{"formula": "AlPt2Y", "sg": "R-3m", "xc": "PET-MAD-S 1.6 (machine-learned potential)", "isotropic shear modulus μ (Hill approximation) [GPa]": 46.98, "Young's modulus E in the Hill approximation [GPa]": 124.1, "elastic constant C11 [GPa]": 219.7, "elastic constant C12 [GPa]": 104.0, "elastic constant C13 [GPa]": 75.70, "elastic constant C33 [GPa]": 135.3}